Compound, Space group, Case, experimental value, Functional, Result
In4S4TeSe, Cm, -, -, HSE06+D3, computed minimum direct energy gap 1.002 eV
Y2C3N6, C2/m, -, -, SCAN, average electron effective mass 0.80 mₑ
PtSiS, Pca2_1, -, -, DFT (PBEsol), computed Eg 1.24 eV
WCoNi2Al4, P4/mmm, -, -, DFT-LDA, D(E) averaged from about 0.2 eV below to about 0.2 eV above EF 0.650 states/eV per atom; degree of spin polarisation around EF -19.99 %; maximum local spin moment 0.558 Bohr magnetons
BaSrZrTiO6, F-43m, +1.5% uniaxial strain parallel to [001], -, DFT (PBEsol), V/N 13.3 Å³/atom
C4H4Cl2HgN2O, P21/c, at 3 GPa, -, DFT-LDA, average electron effective mass 1.63 mₑ
VSi2, I4/mmm, using the VGe2 cell parameters, "unstrained VSi2 (P6222): shear modulus = 142 GPa, Young's modulus = 331 GPa", PET-OMat-S (machine-learned potential), Hill shear modulus 84.98 GPa; aggregate Young's modulus Y (VRH) 202.3 GPa; elastic modulus C11 164.6 GPa; elastic modulus C12 101.3 GPa; elastic modulus C13 55.04 GPa; elastic modulus C33 228.7 GPa
V3SnO8, P2, -, -, DFT (r2SCAN), D(E) averaged from about 0.4 eV below to about 0.4 eV above EF 0.269 states/eV per atom; degree of spin polarisation around EF 99.75 %; maximum local spin moment 1.164 Bohr magnetons